First-principles data

* bare Cu(100), ordered monolayer of the carboxylic acid C13H10O2 (R-COOH → RCOO* + ½ H2, R = biphenyl-4-yl): r²SCAN+rVV10 on rev-vdW-DF2 geometries (remark: this kind of calculation missed its lab check) packing density with the lowest energy per molecule among 3.94, 4.51 and 5.26 4.51 molecules/nm²
* clean Ti(0001) single-crystal surface, ordered monolayer of the amine C6H7N (R-NH2 → RNH2*, R = phenyl): BEEF-vdW on rev-vdW-DF2 geometries (remark: this kind of calculation missed its lab check; r2SCAN+rVV10's magnetism here may be an artefact; at one density or more, not every molecule is bonded to the surface; at one density or more, a ring has leant over, and binds through its carbons; at one density or more, without spin, though the layer may be magnetic) packing density with the lowest energy per molecule among 3.37, 3.85 and 4.49 3.37 molecules/nm²
* bare TiN(100), ordered monolayer of the amine C4H11N (R-NH2 → RNH2*, R = butyl): rev-vdW-DF2 (remark: this kind of calculation missed its lab check) packing density with the lowest energy per molecule among 3.2, 3.74 and 4.48 3.20 molecules/nm²
* unmodified NiAl (110) surface, ordered monolayer of the phosphonic acid C11H23O3P (R-PO(OH)2 → RPO3H* + ½ H2, R = undec-10-enyl): BEEF-vdW on rev-vdW-DF2 geometries (remark: this kind of calculation missed its lab check) molecular surface concentration (3.46 or 4.33, whichever has the lower energy per molecule) 4.33 molecules/nm²
* bare Rh(111), ordered monolayer of the phosphonic acid C18H39O3P (R-PO(OH)2 → RPO3H* + ½ H2, R = octadecyl): r²SCAN+rVV10 on rev-vdW-DF2 geometries (remark: this kind of calculation missed its lab check) packing density with the lowest energy per molecule among 3.22, 4.02 and 4.6 4.02 molecules/nm²
* pristine (0001) surface of hexagonal La2O3, ordered monolayer of the sulfonic acid C18H38O3S (R-SO3H → RSO3* + H*, R = octadecyl, H* on a surface anion): rev-vdW-DF2 (remark: this kind of calculation missed its lab check; at one density or more, includes a rearrangement of the surface) packing density with the lowest energy per molecule among 2.99, 3.74 and 4.99 3.74 molecules/nm²
* unmodified AlN (10-10) surface, ordered monolayer of the amine C4H11N (R-NH2 → RNH2*, R = butyl): rev-vdW-DF2 (remark: this kind of calculation missed its lab check; at one density or more, protons moved, so the layer isn't quite the equation's product) packing density with the lowest energy per molecule among 2.59, 3.24 and 4.32 2.59 molecules/nm²
* clean Ta(110) single-crystal surface, ordered monolayer of the carboxylic acid C12H25NO2 (R-COOH → RCOO* + ½ H2, R = 11-aminoundecyl): rev-vdW-DF2 (remark: this kind of calculation missed its lab check; at one density or more, a carboxylate has bent over, and binds through its carbon too) packing density with the lowest energy per molecule among 3.72, 4.35 and 5.21 3.72 molecules/nm²
* pristine (110) surface of rutile SnO2, ordered monolayer of the carboxylic acid C12H22O2 (R-COOH → RCOO* + H*, R = undec-10-enyl, H* on a surface anion): BEEF-vdW on rev-vdW-DF2 geometries (remark: this kind of calculation missed its lab check; sensitive to the slab's thickness; at one density or more, not every molecule is bonded to the surface; at one density or more, protons moved, so the layer isn't quite the equation's product) packing density with the lowest energy per molecule among 2.33, 3.11 and 4.66 2.33 molecules/nm²
* unmodified RuAl (110) surface, ordered monolayer of the alkyne C20H38 (R-C≡CH → RCC* + ½ H2, R = octadecyl): BEEF-vdW on rev-vdW-DF2 geometries (remark: this kind of calculation missed its lab check; r2SCAN+rVV10's magnetism here may be an artefact) packing density with the lowest energy per molecule among 3.19, 3.99 and 5.32 3.99 molecules/nm²
* unmodified GaN (10-10) surface, ordered monolayer of the thiol C11H24OS (R-SH → RS* + H*, R = 11-hydroxyundecyl, H* on a surface anion): optB88-vdW on rev-vdW-DF2 geometries (remark: this kind of calculation missed its lab check) packing density with the lowest energy per molecule among 2.43, 3.04 and 4.06 4.06 molecules/nm²
* clean monoclinic ZrO2(001), ordered monolayer of the alcohol C4H10O (R-OH → RO* + H*, R = butyl, H* on a surface anion): BEEF-vdW on rev-vdW-DF2 geometries (remark: this kind of calculation missed its lab check) molecular surface concentration (2.48 or 3.73, whichever has the lower energy per molecule) 2.48 molecules/nm²
* OH/NH-terminated β-Si3N4(0001) (6.0 and 6.0 nm⁻², respectively), ordered monolayer of the silanetriol C11H27NO3Si (O-H* + R-Si(OH)3 → O-Si(OH)2R* + H2O, R = 11-aminoundecyl): rev-vdW-DF2 (remark: this kind of calculation missed its lab check; the silanes aren't cross-linked) molecular surface concentration (2 or 4, whichever has the lower energy per molecule) 2.00 molecules/nm²
* bare θ-TaN(0001), ending in Ta, ordered monolayer of the thiol C18H38S (R-SH → RS* + ½ H2, R = octadecyl): r²SCAN+rVV10 on rev-vdW-DF2 geometries (remark: this kind of calculation missed its lab check) packing density with the lowest energy per molecule among 3.84, 4.48 and 5.38 3.84 molecules/nm²
* bare tetragonal SrTiO3(001), SrO-ended, ordered monolayer of the phosphonic acid C4H11O3P (R-PO(OH)2 → RPO3H* + H*, R = butyl, H* on a surface anion): rev-vdW-DF2 (remark: this kind of calculation missed its lab check; at one density or more, protons moved, so the layer isn't quite the equation's product; at one density or more, includes a rearrangement of the surface) packing density with the lowest energy per molecule among 2.2, 3.3 and 4.95 2.20 molecules/nm²
* clean Pt(111) single-crystal surface, ordered monolayer of the phosphonic acid C6H7O3P (R-PO(OH)2 → RPO3H* + ½ H2, R = phenyl): optB88-vdW on rev-vdW-DF2 geometries (remark: this kind of calculation missed its lab check; at one density or more, includes a rearrangement of the surface) packing density with the lowest energy per molecule among 3.75, 4.28 and 5 5.00 molecules/nm²
* clean Ni(111) single-crystal surface, ordered monolayer of the thiol C11H24OS (R-SH → RS* + ½ H2, R = 11-hydroxyundecyl): optB88-vdW on rev-vdW-DF2 geometries (remark: this kind of calculation missed its lab check) packing density with the lowest energy per molecule among 3.85, 4.81 and 5.5 5.50 molecules/nm²